Q: What does DFT-PBEsol give for a neutral vacancy on the Mg sublattice (V(Mg)) (8-fold site) in Mg6IrBi2 [P31m] (27-atom cell) (remark: doubtful: the result may have an error that comes from the set-up or the analysis)?
A: The average nearest-neighbor outward relaxation at the defect site is -0.322 Å.

Task: estimate the DFT (r2SCAN) result for a neutral Ir vacancy (13-fold site) in Y5Ir4In [P4/mmm] (40-atom cell).
Answer: average nearest-neighbor outward relaxation at the defect site 0.002 Å and largest host-atom relaxation distance 0.091 Å

Task: estimate the r2SCAN+D3(BJ) result for a neutral vacancy on the Hf sublattice (V(Hf)) (site 1 of 2) in ordered Hf0.5Zr0.25Ti0.25S2 [P3m1] (36-atom cell).
Answer: average nearest-neighbor outward relaxation at the defect site -0.255 Å and largest host-atom relaxation distance 0.907 Å

Task: estimate the r2SCAN+D3(BJ) result for neutral antisite S on the Te sublattice (S(Te)) in Hf3S2Se2Te2 [C2] (27-atom cell).
Answer: average nearest-neighbor outward relaxation at the defect site -0.045 Å and largest host-atom relaxation distance 0.062 Å

Task: estimate the DFT (r2SCAN) result for a neutral Au-on-Pt antisite in Mg4Pt2PdAu [R-3m] (32-atom cell).
Answer: average nearest-neighbor outward relaxation at the defect site 0.038 Å and largest host-atom relaxation distance 0.057 Å

Task: estimate the DFT (r2SCAN) result for a neutral Ir-on-Zr antisite in Zr2Ir3PtSi4 [P-4m2] (40-atom cell).
Answer: average nearest-neighbor outward relaxation at the defect site -0.021 Å and largest host-atom relaxation distance 0.148 Å

Q: What does r2SCAN+D3(BJ) give for a neutral vacancy on the Se sublattice (V(Se)) (site 4 of 5) in TaSn2SSe5 [P3m1] (36-atom cell)?
A: The average nearest-neighbor outward relaxation at the defect site is -0.010 Å and the largest host-atom relaxation distance is 0.628 Å.

Task: estimate the DFT (r2SCAN) result for neutral antisite Mg on the Ni sublattice (Mg(Ni)) in C15b MgLaNi4 (24-atom cell).
Answer: average nearest-neighbor outward relaxation at the defect site 0.053 Å and largest host-atom relaxation distance 0.084 Å

Q: What does DFT-PBEsol give for a neutral Co-on-Ni antisite (next to 4 Co and 8 Ni) in CoPtNi3 [I4mm] (25-atom cell)?
A: The average nearest-neighbor outward relaxation at the defect site is -0.006 Å and the largest host-atom relaxation distance is 0.013 Å.

Q: What does DFT (r2SCAN) give for a neutral vacancy on the Al sublattice (V(Al)) (site 1 of 3) in Co4PtAl5 [P4/mmm] (40-atom cell)?
A: The average nearest-neighbor outward relaxation at the defect site is -0.042 Å and the largest host-atom relaxation distance is 0.083 Å.

Q: What does DFT (r2SCAN) give for neutral antisite Ga on the Mn sublattice (Ga(Mn)) in Mn3GaVSe8 [R3m] (26-atom cell)?
A: The average nearest-neighbor outward relaxation at the defect site is 0.027 Å and the largest host-atom relaxation distance is 0.151 Å.

Task: estimate the DFT (r2SCAN) result for neutral antisite Ca on the Au sublattice (Ca(Au)) (site 4 of 5) in ordered Ba0.5Ca0.5Au5 [Pmmm] (24-atom cell).
Answer: average nearest-neighbor outward relaxation at the defect site 0.018 Å and largest host-atom relaxation distance 0.317 Å

Q: What does DFT (r2SCAN) give for a neutral O vacancy in NaTlO2 [P63/mmc] (32-atom cell)?
A: The average nearest-neighbor outward relaxation at the defect site is 0.055 Å and the largest host-atom relaxation distance is 0.379 Å.

Task: estimate the DFT (r2SCAN) result for a neutral Te vacancy in RuSeTe [P213] (24-atom cell).
Answer: average nearest-neighbor outward relaxation at the defect site 0.035 Å and largest host-atom relaxation distance 0.289 Å

Task: estimate the DFT (r2SCAN) result for a neutral vacancy on the Si sublattice (V(Si)) (site 4 of 6) in ordered Sn0.1Ge0.3Si0.6 [Cm] (30-atom cell).
Answer: average nearest-neighbor outward relaxation at the defect site -0.192 Å and largest host-atom relaxation distance 0.250 Å

Task: estimate the DFT (r2SCAN) result for a neutral vacancy on the Ru sublattice (V(Ru)) (next to 1 Pt, 5 Ru and 7 Ta) in Ta5Ru6Pt [C2/m] (24-atom cell).
Answer: average nearest-neighbor outward relaxation at the defect site -0.033 Å and largest host-atom relaxation distance 0.187 Å